Calculated properties

When gaseous Mg(EtCp)2 (name: bis(ethylcyclopentadienyl)magnesium) is calculated with G0W0@ωB97X-D3(BJ)//ωB97X-D3(BJ) (remark: not checked against measurements), the ionisation energy of occupied level 14, counted from the highest, degenerate levels grouped is 17.4 eV, the ionisation energy of occupied level 15, counted from the highest, degenerate levels grouped is 17.8 eV, the ionisation energy of occupied level 16, counted from the highest, degenerate levels grouped is 20.3 eV, the ionisation energy of occupied level 17, counted from the highest, degenerate levels grouped is 22.1 eV, the ionisation energy of occupied level 18, counted from the highest, degenerate levels grouped is 24.5 eV and the ionisation energy of occupied level 19, counted from the highest, degenerate levels grouped is 26.6 eV.